First-principles data

* Cu2ClBr (P3m1), +1.6% biaxial strain in the (0001) plane, other dimensions held: GFN1-xTB (tight binding) electron effective mass m* 0.40 m_0
* MgZn5O6 (P3m1, trigonal), (0001)-plane biaxial strain: +1%: PBEsol electron effective mass m* 0.18 m_0
* ordered W0.25Mo0.75Te2 (Imm2, orthorhombic), at 4.5 gigapascals: optB88-vdW (remark: doubtful) electron effective mass m* 0.49 m_0
* baddeleyite titanium dioxide: PBE (remark: doubtful) electron effective mass m* 2.34 m_0 [lab value: TiO2 (anatase, I41/amd): electron mass 1 m_e (approximate)]
* ordered Sn0.1Si0.4Ge0.5 (I-4, tetragonal), [100] axis strained uniaxially by +2%: PBEsol electron effective mass m* 0.27 m_0
* BaPbZr2O6 (Pmm2), +3% uniaxial strain along [001]: r²SCAN electron effective mass m* 0.68 m_0
* Pb2HfTiO6 (P4mm): PBE (remark: doubtful) electron effective mass m* 1.01 m_0
* KNaHI (P4mm, tetragonal): LDA electron effective mass m* 0.39 m_0
* SrPbTi2O6 (Pmm2, orthorhombic): PBEsol (remark: doubtful) electron effective mass m* 0.67 m_0
* ZrGe3Si2N8 (Pm, monoclinic): PBE electron effective mass m* 0.35 m_0
* lithium niobite (LiNbO2), (0001)-plane biaxial strain: +3%: r²SCAN electron effective mass m* 0.72 m_0
* ordered In0.25Ga0.75Te (P3m1, trigonal): LDA (remark: doubtful: the gap is so narrow that the bands may be inverted) electron effective mass m* 0.06 m_0
* ordered Ga0.4Al0.6P0.4As0.6 (Imm2, orthorhombic): revPBE+D3(BJ) electron effective mass m* 0.24 m_0
* SnHfO4 (P-421m, tetragonal), under uniaxial strain of +3% in the [110] direction, other dimensions fixed: r2SCAN+rVV10 electron effective mass m* 0.40 m_0
* wurtzite aluminum nitride, under uniaxial strain of +1.6% in the [0001] direction, other dimensions fixed: r²SCAN electron effective mass m* 0.30 m_0
* Be3CdS2Se2 (R3m, rhombohedral), in the unit cell of Be3ZnS2Se2: PBE electron effective mass m* 0.36 m_0
* AgH4SbO4 (P2/m, monoclinic): PBE+D3(BJ) electron effective mass m* 0.59 m_0
* MgSnO2 (Pm, monoclinic): optB88-vdW electron effective mass m* 0.60 m_0
* Zn6SSe5 (P3m1, trigonal): vdW-DF-cx electron effective mass m* 0.11 m_0
* lead telluride (PbTe), 2D sheet: PBEsol electron effective mass m* 0.12 m_0
* InGa3Al2P6 (Cm, monoclinic): r²SCAN (remark: doubtful) electron effective mass m* 0.24 m_0
* ordered BaZr0.5Ti0.5O3 (P4/mmm, tetragonal), at 16 gigapascals: PBE+U electron effective mass m* 0.57 m_0
* Y3Sc4InN8 (Pm, monoclinic): LAK (remark: doubtful) electron effective mass m* 0.33 m_0
* ordered Ge0.5Si2.5N4 (I-4, tetragonal), (100)-plane biaxial strain: +1.5%: r2SCAN+D3(BJ)-ATM electron effective mass m* 0.80 m_0
* Ga4P2AsSb (I-4): PBEsol electron effective mass m* 0.06 m_0
* SrGeMoO6 (P312, trigonal): rVV10 electron effective mass m* 0.76 m_0
* CdZn2S3 (P3m1), -3.6% uniaxial strain along [1-100], other dimensions held: RPBE electron effective mass m* 0.18 m_0
* ordered YSc0.5In0.5N2 (C2/m, monoclinic): LDA electron effective mass m* 0.38 m_0
* α-cesium tin bromide: r²SCAN electron effective mass m* 0.13 m_0
* 1T-hafnium disulfide, [1-100] axis strained uniaxially by -1%: LDA (remark: doubtful) electron effective mass m* 0.49 m_0
* ordered Ge1.5Sn1.5N4 (P-6, hexagonal): PBEsol electron effective mass m* 0.17 m_0
* GeSi2O6 (C222, orthorhombic): PBE electron effective mass m* 0.55 m_0